First-principles data

V2Mn3Al (No. 65) by MS-B86bl (remark: doubtful) => density of electronic states g(E) within roughly 0.2 eV on either side of the Fermi level 0.399 states/eV per atom, spin polarization near E_F 66.60 %, maximum atom-resolved spin moment 2.927 μB
Ti3Sn (No. 59), uniaxially strained by +2% along [001], zero transverse strain by r2SCAN meta-GGA => density of electronic states g(E) within roughly 0.2 eV on either side of the Fermi level 1.069 states/eV per atom, strain energy 4.126 meV/atom, uniaxial stress (tension positive) 4.092 GPa
YScGa6 (No. 123) by HSE06 hybrid DFT => density of electronic states g(E) within roughly 0.2 eV on either side of the Fermi level 0.335 states/eV per atom
D03 Ni3Sn, at 16 gigapascals by HSE06 hybrid DFT => density of electronic states g(E) within roughly 0.2 eV on either side of the Fermi level 0.396 states/eV per atom, average electron speed at the Fermi level 8.180 10⁵ m/s
In2Al3N4P (No. 119) by DFT (PBEsol) => density of electronic states g(E) within roughly 0.2 eV on either side of the Fermi level 0.072 states/eV per atom
TaNbPt8 (No. 65) by optB88-vdW (remark: doubtful: the average over energy may be far from the value at the Fermi level itself, and can even change the other way) => density of electronic states g(E) within roughly 0.2 eV on either side of the Fermi level 1.228 states/eV per atom
Cr3Si-type Nb3Si, -1.5% (001) biaxial strain by DFT (PBEsol) => density of electronic states g(E) within roughly 0.2 eV on either side of the Fermi level 1.225 states/eV per atom, average in-plane stress (tensile positive) -5.836 GPa
TaZnPd6 (No. 187) by BLYP => density of electronic states g(E) within roughly 0.2 eV on either side of the Fermi level 0.301 states/eV per atom
PuRu (No. 221) by PBEsol+SOC (remark: doubtful) => density of electronic states g(E) within roughly 0.2 eV on either side of the Fermi level 2.433 states/eV per atom, maximum atom-resolved spin moment 4.218 μB, maximum on-site orbital magnetic moment (absolute value) 1.855 μB
V5Se2 (No. 139), [100]–[001] shear strain: +3% by r2SCAN+D3(BJ) => density of electronic states g(E) within roughly 0.2 eV on either side of the Fermi level 0.821 states/eV per atom, strain energy -0.147 meV/atom, shear component of the stress tensor 0.185 GPa
ScZrNi4Al2 (No. 187) by HSEsol => density of electronic states g(E) within roughly 0.2 eV on either side of the Fermi level 0.587 states/eV per atom, Voigt–Reuss–Hill shear modulus 49.22 GPa, Young's modulus (Voigt–Reuss–Hill average) 133.2 GPa, elastic stiffness constant C11 229.9 GPa, elastic stiffness constant C12 124.4 GPa, elastic stiffness constant C13 109.8 GPa
La2Ir3InSi4 (No. 115), at 1.5 gigapascals by vdW-DF (remark: doubtful) => density of electronic states g(E) within roughly 0.2 eV on either side of the Fermi level 0.616 states/eV per atom
Co2AlSi2 (No. 164), -1% (0001) biaxial strain by HLE17 => density of electronic states g(E) within roughly 0.2 eV on either side of the Fermi level 0.272 states/eV per atom
Hf2WAl2Ga (C2/m), +2.25% shear strain between [001] and [010] by r2SCAN meta-GGA => density of electronic states g(E) within roughly 0.2 eV on either side of the Fermi level 0.544 states/eV per atom, strain energy 2.515 meV/atom, shear component of the stress tensor 2.081 GPa
V2Au (C2/m), +1% biaxial strain in the (100) plane by HSE06 hybrid DFT => density of electronic states g(E) within roughly 0.2 eV on either side of the Fermi level 0.615 states/eV per atom, strain energy 2.347 meV/atom, average in-plane stress (tensile positive) 2.608 GPa
VNi7 (No. 225), +1% (001) biaxial strain by r2SCAN meta-GGA (remark: doubtful) => density of electronic states g(E) within roughly 0.2 eV on either side of the Fermi level 0.933 states/eV per atom, spin polarization near E_F -76.81 %, maximum atom-resolved spin moment 0.996 μB
VPd7 (No. 139), +2% (110) biaxial strain by DFT (PBEsol) (remark: doubtful: the average over energy may be far from the value at the Fermi level itself, and can even change the other way) => density of electronic states g(E) within roughly 0.2 eV on either side of the Fermi level 1.079 states/eV per atom
Ir7Ni3 (C2/m) by BEEF-vdW => density of electronic states g(E) within roughly 0.2 eV on either side of the Fermi level 1.436 states/eV per atom, spin polarization near E_F 0.90 %, maximum atom-resolved spin moment 0.460 μB
ScRhAuSn (No. 119) by DFT-LDA => density of electronic states g(E) within roughly 0.2 eV on either side of the Fermi level 0.620 states/eV per atom, average electron speed at the Fermi level 3.595 10⁵ m/s
AuAlOSe (No. 129) by r2SCAN+rVV10 => density of electronic states g(E) within roughly 0.2 eV on either side of the Fermi level 0.142 states/eV per atom
MnFePtNi5 (No. 38), +3% [100] uniaxial strain by DFT (PBEsol) => density of electronic states g(E) within roughly 0.2 eV on either side of the Fermi level 0.750 states/eV per atom, spin polarization near E_F -30.93 %, maximum atom-resolved spin moment 3.299 μB, strain energy 5.591 meV/atom, uniaxial stress (tension positive) 5.419 GPa
Cr2Ir (No. 63), -1.5% (001) biaxial strain by r2SCAN meta-GGA (remark: doubtful: the average over energy may be far from the value at the Fermi level itself, and can even change the other way) => density of electronic states g(E) within roughly 0.2 eV on either side of the Fermi level 1.133 states/eV per atom
Fe6Ga2N (No. 123) by PBEsol+SOC => density of electronic states g(E) within roughly 0.2 eV on either side of the Fermi level 0.775 states/eV per atom, maximum atom-resolved spin moment 2.250 μB, maximum on-site orbital magnetic moment (absolute value) 0.057 μB
BaSrSi4 (No. 10) by OFR2 => density of electronic states g(E) within roughly 0.2 eV on either side of the Fermi level 0.210 states/eV per atom